Simulation summary

[r2SCAN+rVV10 shifted to the HSE06 gap] ScVTe2O8 [P21/c]: refractive index n (λ → ∞) = 2.13, electronic dielectric constant = 4.54, refractive index n (λ = 589 nm) = 2.20, static electronic birefringence = 0.115, birefringence at 589 nm = 0.129, V-number = 23
[r2SCAN shifted to the HSE06 gap] Tl2PdF4 [C2/m]: refractive index n (λ → ∞) = 1.87, electronic dielectric constant = 3.50, refractive index n (λ = 589 nm) = 1.92, static electronic birefringence = 0.087, birefringence at 589 nm = 0.099, V-number = 24
[r2SCAN+U+rVV10 shifted to the HSE06 gap] Cs2MnSnCl6 [Fm-3m]: refractive index n (λ → ∞) = 1.91, electronic dielectric constant = 3.64, refractive index n (λ = 589 nm) = 1.98, V-number = 17, direct optical absorption onset E_onset at 1 μm⁻¹ = 3.64 eV, computed excess of the optical onset over the energy gap = 0.26 eV
[r2SCAN shifted to the HSE06 gap] ZnScAlS4 [Imma]: refractive index n (λ → ∞) = 2.47, electronic dielectric constant = 6.10, refractive index n (λ = 589 nm) = 2.62, static electronic birefringence = 0.039, birefringence at 589 nm = 0.060, direct optical absorption onset E_onset at 1 μm⁻¹ = 2.71 eV
[r2SCAN+U shifted to the HSE06 gap] Co7O2(AsO6)(AsO4) [Imma]: refractive index n (λ → ∞) = 2.00, electronic dielectric constant = 4.01, refractive index n (λ = 589 nm) = 2.05, static electronic birefringence = 0.036, birefringence at 589 nm = 0.040, V-number = 26
[r2SCAN shifted to the HSE06 gap] MgIrNbO6 [P42nm]: refractive index n (λ → ∞) = 2.77, electronic dielectric constant = 7.65, refractive index n (λ = 589 nm) = 3.79, static electronic birefringence = 0.042, birefringence at 589 nm = 0.002, direct optical absorption onset E_onset at 1 μm⁻¹ = 1.57 eV
[r2SCAN shifted to the HSE06 gap] Li4RhO4 [P-1]: refractive index n (λ → ∞) = 2.26, electronic dielectric constant = 5.10, refractive index n (λ = 589 nm) = 2.28, static electronic birefringence = 0.764, birefringence at 589 nm = 0.761, direct optical absorption onset E_onset at 1 μm⁻¹ = 1.79 eV
[r2SCAN+rVV10 shifted to the HSE06 gap] CaAlCl5 [C2/c]: refractive index n (λ → ∞) = 1.62, electronic dielectric constant = 2.64, refractive index n (λ = 589 nm) = 1.64, static electronic birefringence = 0.031, birefringence at 589 nm = 0.034, V-number = 47